Simulation summary

monoclinic Ac4SiGeI4 (P2/m), biaxially strained by -1.2% in the (001) plane by rev-vdW-DF2 -> energy relative to the unstrained cell 2.233 meV/atom, mean in-plane stress, positive in tension -0.730 GPa
monoclinic Ag2HgSiSe3Te (Cm), biaxially strained by -0.75% in the (010) plane by PET-OMat-S (machine-learned potential) -> energy relative to the unstrained cell 0.622 meV/atom, mean in-plane stress, positive in tension -0.480 GPa
orthorhombic Y8C2BiPb3 (Amm2), biaxially strained by +0.8% in the (001) plane by PET-MAD-S 1.6 (machine-learned potential) -> energy relative to the unstrained cell 1.576 meV/atom, mean in-plane stress, positive in tension 1.188 GPa
tetragonal UOsGa5 (P4/mmm), biaxially strained by +3% in the (100) plane by CHGNet 0.3.0 (machine-learned potential) -> energy relative to the unstrained cell 7.675 meV/atom, mean in-plane stress, positive in tension 2.614 GPa
rhombohedral CdGaSbS (R3m), under biaxial strain of +3% in the (11-20) plane, other dimensions fixed by r2SCAN -> energy relative to the unstrained cell 18.37 meV/atom, mean in-plane stress, positive in tension 3.554 GPa
Ca2MgNi4Al3 (P-4m2), +1.6% uniaxial strain along [001] by PET-OMAD-S (machine-learned potential) -> energy relative to the unstrained cell 0.534 meV/atom, uniaxial stress, positive in tension 0.639 GPa
TiNb2Si2 (P4/mbm), -0.75% biaxial strain in the (001) plane by PET-OMat-S (machine-learned potential) -> energy relative to the unstrained cell 1.819 meV/atom, mean in-plane stress, positive in tension -2.487 GPa
rhombohedral CrRuIrGa (R3m), uniaxially strained by -1% along [1-100] by r2SCAN -> energy relative to the unstrained cell 1.605 meV/atom, uniaxial stress, positive in tension -3.863 GPa